Calculated properties

## amorphous InGaZnO4, In atom (bonded to 6 O; 3.88 Å from the defect) at interstitial H (charge +1; as a hydroxyl; nearest metals Ga at 2.5 Å, In at 2.7 Å, In at 2.8 Å, Ga at 3.1 Å and In at 3.1 Å)
r²SCAN results
remark: such values missed their lab check, which had only other elements; a learned potential made the glass; the sign means little, as η is near 1
¹¹⁵In quadrupole coupling C_Q (eQV_zz/h): 118 MHz
asymmetry parameter of the nuclear quadrupole interaction: 0.98

## amorphous SiO2 with 1.4 free OH per nm², etch step (*O)3SiF + HF(g) + H2O(g) → (*O)2SiF2 + *OH + H2O(g) (HF breaking the Si-O back bond, with H2O as the proton's relay), at the Si that starts bonded to F at 1.58, O at 1.62, O at 1.64 and O at 1.66 Å, whose 1.66 Å bond breaks, 1.45 nm² cell
RPBE//r2SCAN+rVV10 results
remark: r2SCAN+rVV10 missed its lab check on barriers; one patch of a glass that a learned potential made; one site of one small amorphous model; the surface is metastable, as it has a lower form
energy of the transition state with respect to the infinitely separated reactants: 0.40 eV
E(TS) − E(adsorbed products): 1.76 eV